First-principles data

dissociation of adsorbed RuF into adsorbed Ru and F on Ru(0001) with 5.9 preadsorbed N atoms per nm², supercell area of 1.02 nm²
functional: rev-vdW-DF2
remark: the layer rearranges into a higher form than its reference, and a lower one may exist
Ru-F distance in the transition state (breaking bond): 2.70 Å
magnitude of the transition state's imaginary frequency (rigid slab): 27 cm-1
net Bader charge on the adsorbate in the transition state: 0.06 e
zero-point correction to the forward barrier: -0.02 eV